## CuAlTeS [I212121]
Boltzmann equation in r²SCAN results
off-diagonal share of the lattice thermal conductivity at 300 K from r2SCAN Boltzmann transport: 2.82 %
lattice thermal conductivity anisotropy ratio κ_max/κ_min at 300 K (BTE, r2SCAN): 1.04
lowest directional κ_L at 300 K (r2SCAN): 3.86 W/m·K
mean relative phonon linewidth at 300 K (BTE, r2SCAN): 3.86 %
isotropic average of the lattice thermal conductivity tensor at 300 K (Boltzmann transport, r2SCAN meta-GGA): 3.93 W/m·K

## SrCa4O5 [C2/m]
HSE results
mean atomic volume: 14 Å3/atom